DFT results

Formula; Space group; System; Method; Result
monoclinic TiMo2S8; C2/m; -; rev-vdW-DF2; density of states within about 0.4 eV of the Fermi level 0.512 states/eV per atom
orthorhombic CrPd2; Fmmm; -; DFT-PBEsol; "density of states within about 0.4 eV of the Fermi level 0.860 states/eV per atom; largest spin moment on one atom 2.424 μB; magnetocrystalline anisotropy (positive for an easy axis) 0.005 meV/atom; magnetocrystalline anisotropy per volume (positive for an easy axis) 0.063 MJ/m³; orbital moment of the most magnetic element -0.002 μB"
orthorhombic CsTlTcFCl5; Imm2; -; DFT-r2SCAN; density of states within about 0.4 eV of the Fermi level 0.884 states/eV per atom
Ti4NbW3Cu4; Fmm2; -; HSE12s; density of states within about 0.4 eV of the Fermi level 0.535 states/eV per atom
monoclinic Pd2Pt7AuAg; Cm; +0.5% equibiaxial strain in (010); WC; density of states within about 0.4 eV of the Fermi level 1.319 states/eV per atom
monoclinic VSn2PtS8; P2/m; uniaxially strained by -2.4% along [100]; OFR2; "density of states within about 0.4 eV of the Fermi level 0.294 states/eV per atom; spin polarisation near the Fermi level 55.22 %; largest spin moment on one atom 1.159 μB"
C26H12Br4FeO2S12; C2/c; -2% biaxial strain in the (001) plane; r²SCAN+D3(BJ); "density of states within about 0.4 eV of the Fermi level 0.103 states/eV per atom; spin polarisation near the Fermi level -32.30 %; largest spin moment on one atom 3.839 μB"
orthorhombic Al2In4N3As3; Amm2; -; BEEF-vdW; density of states within about 0.4 eV of the Fermi level 0.203 states/eV per atom